[DFT (LDA)] CrMo5Si2 (space group P-4m2, tetragonal) (remark: doubtful: it includes the strain energy of another functional's geometry): mixing enthalpy with respect to Pm-3n Cr3Si and Pm-3n Mo3Si = 37.40 meV atom⁻¹
[DFT (r2SCAN)] Cr3Mo3Si2 (space group R32, rhombohedral) (remark: doubtful: it includes the strain energy of another functional's geometry): mixing enthalpy with respect to Pm-3n Cr3Si and Pm-3n Mo3Si = 51.25 meV atom⁻¹